Simulation summary

Crystal	System	Theory	Remark	Infrared band strength per cell for out-of-plane polarisation [km/mol]
adsorbate-free α-quartz SiO$_2$(0001) closed by ≡Si-O-Si≡ bridges	band of the rock of CH3 bonded to Si (the highest in wavenumber of 3 such; 3 modes per cell) at the reacting site after the step SiMe3(NMe2) → SiMe3* + NMe2*, cell area 1.4 nm²	r²SCAN+rVV10	not checked against measurements; the product may have lower forms	72